Simulation summary

Fe$_4$Mn in R-3m (at p = 4.5 GPa) was studied in LDA, where its density of states within about 0.2 eV of the Fermi level equals 1.714 states/eV per atom and its largest spin moment on one atom equals 0.005 μB.

Cu$_3$Ga in Pmmm was studied in PBE, where its density of states within about 0.2 eV of the Fermi level equals 0.295 states/eV per atom and its mean Fermi velocity equals 9.986 10⁵ m/s.

Within PBEsol, VTaC$_2$ in I4$_1$/amd (+2% [100] uniaxial strain, lateral dimensions fixed) is found to have a density of states within about 0.2 eV of the Fermi level of 0.514 states/eV per atom, an energy relative to the unstrained cell of 8.395 meV/atom and a uniaxial stress, positive in tension of 12.93 GPa.

Within LAK, Ni$_4$FeRu$_3$ in R-3m is found to have a density of states within about 0.2 eV of the Fermi level of 0.857 states/eV per atom, a spin polarisation near the Fermi level of -4.23 % and a largest spin moment on one atom of 3.162 μB.

Within LDA, ScB$_3$N$_4$ in Imm2 (at p = 3 GPa) is found to have a density of states within about 0.2 eV of the Fermi level of 0.205 states/eV per atom.

AuCu$_2$ in Fm-3m was studied in LDA, where its density of states within about 0.2 eV of the Fermi level equals 0.284 states/eV per atom and its mean Fermi velocity equals 8.763 10⁵ m/s.

Pd$_3$In$_2$ in R-3m was studied in vdW-DF-C09, where its density of states within about 0.2 eV of the Fermi level equals 0.389 states/eV per atom.

Within PBEsol, HfNb$_2$N$_3$ in P-3m1 (fixed TiNb$_2$N$_3$ cell) is found to have a density of states within about 0.2 eV of the Fermi level of 0.404 states/eV per atom.

Ta$_4$GeC$_3$ in P-43m was studied in PBE, where its density of states within about 0.2 eV of the Fermi level equals 0.370 states/eV per atom.

Within PBE+D3(BJ), CuGaS2 in P4/mmm (-2.4% uniaxial strain along [001], other dimensions held) is found to have a density of states within about 0.2 eV of the Fermi level of 0.356 states/eV per atom, a mean Fermi velocity of 7.109 10⁵ m/s, an energy relative to the unstrained cell of 6.807 meV/atom and a uniaxial stress, positive in tension of -6.210 GPa.

Within PBE, γ-TiCu (at p = 6 GPa) is found to have a density of states within about 0.2 eV of the Fermi level of 0.573 states/eV per atom and a mean Fermi velocity of 3.915 10⁵ m/s.

Within r2SCAN+D3(BJ)-ATM, WTiO$_4$ in Cmmm (+3% [010]/[100] shear strain) is found to have a density of states within about 0.2 eV of the Fermi level of 0.579 states/eV per atom.

Within PBEsol, Na$_2$NF in P-6m2 (at p = 5 GPa) is found to have a density of states within about 0.2 eV of the Fermi level of 0.253 states/eV per atom.

Ru$_6$Ge$_2$Si in P-6 (under biaxial strain of -1% in the (0001) plane) was studied in PBEsol, where its density of states within about 0.2 eV of the Fermi level equals 0.800 states/eV per atom, its energy relative to the unstrained cell equals 3.879 meV/atom and its mean in-plane stress, positive in tension equals -4.455 GPa.

PtAg$_3$ in P2/m (fixed PtCu$_3$ cell) was studied in PBEsol, where its density of states within about 0.2 eV of the Fermi level equals 0.284 states/eV per atom and its mean Fermi velocity equals 8.958 10⁵ m/s.

Within PBE, PdAuAl$_4$ in R-3m (at p = 2.5 GPa) is found to have a density of states within about 0.2 eV of the Fermi level of 0.340 states/eV per atom.

CoNiGeSi in Pmm2 (under biaxial strain of -1% in the (100) plane) was studied in rev-vdW-DF2 (remark: doubtful: it relaxed to a cell whose proportions differ from the given one's by over 8%), where its density of states within about 0.2 eV of the Fermi level equals 0.593 states/eV per atom, its mean Fermi velocity equals 2.948 10⁵ m/s, its energy relative to the unstrained cell equals 1.300 meV/atom and its mean in-plane stress, positive in tension equals -1.601 GPa.

ScNbGe$_4$ in I422 was studied in LDA+SOC, where its density of states within about 0.2 eV of the Fermi level equals 0.396 states/eV per atom.

ZrNbN$_2$ in P-6m2 (+1% equibiaxial strain in (0001), other strain components zero) was studied in r2SCAN, where its density of states within about 0.2 eV of the Fermi level equals 0.413 states/eV per atom, its mean Fermi velocity equals 4.036 10⁵ m/s, its energy relative to the unstrained cell equals 4.856 meV/atom and its mean in-plane stress, positive in tension equals 6.761 GPa.

Within PBE, zincblende SnGe (remark: doubtful) is found to have a density of states within about 0.2 eV of the Fermi level of 0.058 states/eV per atom and an energy relative to the I-4m2 structure of -139.7 meV/atom.

Within WC, NaAuCl$_2$ in P4/mmm (remark: doubtful) is found to have a density of states within about 0.2 eV of the Fermi level of 0.132 states/eV per atom.

Within PBE+D3, ZnAuAlO4 in R3m is found to have a density of states within about 0.2 eV of the Fermi level of 0.302 states/eV per atom.

PtCoOSe in R3m (uniaxially strained by -3% along [11-20]) was studied in PBE, where its density of states within about 0.2 eV of the Fermi level equals 0.471 states/eV per atom, its mean Fermi velocity equals 3.001 10⁵ m/s, its energy relative to the unstrained cell equals 4.581 meV/atom and its uniaxial stress, positive in tension equals -3.405 GPa.

Within LDA, TiCrN$_2$ in P4/mmm (under biaxial strain of -2.4% in the (110) plane) is found to have a density of states within about 0.2 eV of the Fermi level of 0.584 states/eV per atom, a mean Fermi velocity of 3.908 10⁵ m/s, a spin polarisation near the Fermi level of 31.01 %, a largest spin moment on one atom of 1.846 μB, an energy relative to the unstrained cell of 25.83 meV/atom and a mean in-plane stress, positive in tension of -20.50 GPa.